{"formula": "Si(100)-(2×1), with one H on each dimer atom", "case": "etch step (*Si)2SiF2 + HF(g) + HF(g) → (*Si)SiF3 + *SiH + HF(g) (HF breaking the Si-Si back bond, with a second HF as the proton's relay; once the site has reacted with 1 HF), 1.18 nm² cell", "xc": "transition-state theory on rev-vdW-DF2//r2SCAN+rVV10", "remark": "r2SCAN+rVV10 missed its lab check on barriers; other bonds change too", "log10 of the unimolecular rate constant in s⁻¹ at 25 °C, adsorbed state to transition state": -10.8, "log10 of the unimolecular rate constant in s⁻¹ at 250 °C, adsorbed state to transition state": -1.4, "log10 of the unimolecular rate constant in s⁻¹ at 600 °C, adsorbed state to transition state": 3.5}